PBEsol gives Pb₃ZrTi₂O₉ [Pmm2, #25] (+2% (100) biaxial strain) (remark: doubtful) a hole effective mass m_h* harmonically averaged over directions of 0.517 mₑ.
RPBE gives PbSnCdTe3 [I4mm] a calculated energy gap of 0.00 eV.
PBEsol gives GeSiO₄ [P4̄2₁m, #113] (+2% (001) biaxial strain) a hole effective mass m_h* harmonically averaged over directions of 1.332 mₑ, an energy relative to the unstrained structure of 8.133 meV per atom and a ⟨σ_∥⟩ (tension positive) of 7.622 GPa.
LDA predicts that TaWCo₆ [P6̄m2, #187] has an elastic stiffness constant C33 of 600.3 GPa, an elastic stiffness constant C44 of 139.1 GPa, a Poisson's ratio from the Hill-averaged bulk and shear moduli of 0.291, a polycrystalline longitudinal sound velocity of 6.285 km/s, a polycrystalline transverse sound velocity of 3.414 km/s and a Debye temperature from elastic constants of 509.0 K.
PBE predicts that TiSnTe [P3m1, #156] has an electronic DOS in a window of about ±0.2 eV centered on the Fermi energy of 0.617 states/eV per atom and an average band velocity magnitude at E_F of 4.324 10⁵ m/s.
PBEsol gives LuVIn [Fmm2, #42] (+1.5% (010) biaxial strain) a lattice parameter a of 4.886 angstrom, a lattice constant b of 4.789 angstrom, a lattice parameter c of 10.79 angstrom, a density of 8.965 g/cc, an avg. NN distance r_NN of 2.890 angstrom and a shortest Lu–X distance (X in the first shell) of 2.961 angstrom.
WC predicts that a 2D sheet of ZrSeTe has an electronic DOS in a window of about ±0.2 eV centered on the Fermi energy of 0.247 states/eV per atom.
PBE gives zinc-blende AlAs [F-43m] (-4.5% biaxial strain in the (110) plane) an energy relative to the unstrained structure of 43.81 meV per atom and a ⟨σ_∥⟩ (tension positive) of -6.750 GPa.
MACE-MPA-0 (machine-learned potential) predicts that Ti2CoNi3Si6 [Amm2] (remark: doubtful: it relaxed to a cell whose proportions differ from the given one's by over 8%) has an E_f of -0.47 eV/atom.
PBE+D3(BJ) gives Hg2AsF [P-6m2] an electronic DOS in a window of about ±0.2 eV centered on the Fermi energy of 0.231 states/eV per atom.
PBE gives RuCo₂Si₆ [P3̄m1, #164] a lattice parameter a of 3.804 angstrom, a lattice parameter c of 9.738 angstrom, a density of 5.271 g/cc, an avg. NN distance r_NN of 2.307 angstrom, a shortest Si–X distance (X in the first shell) of 2.254 angstrom and a longest Si–X distance (X = first-shell neighbor) of 2.692 angstrom.
MACE-MPA-0 (machine-learned potential) gives InGaPAs [R3m] (-0.75% biaxial strain in the (0001) plane) a V/N of 25.0 Å3/atom.
r²SCAN+D3(BJ) predicts that In₄SeS₃ [P3m1, #156] has a lattice parameter a of 3.908 angstrom, a lattice parameter c of 16.48 angstrom, a density of 4.835 g/cc and an avg. NN distance r_NN of 2.552 angstrom.
PBEsol gives Pb₂GaNbO₆ [P4/mmm, #123] (in the unit cell of Pb₂InNbO₆) an avg. NN distance r_NN of 2.161 angstrom and an average distance from the Ga site to its 6 nearest neighbors of 2.062 angstrom.
TPSS gives Hf₃NbSe₈ [C2/m, #12] (remark: doubtful) an electronic DOS in a window of about ±0.4 eV centered on the Fermi energy of 0.314 states/eV per atom.
PBE gives Sc₃GaO₆ [R3, #146] (in the unit cell of In₃GaO₆) a calculated energy gap of 3.82 eV.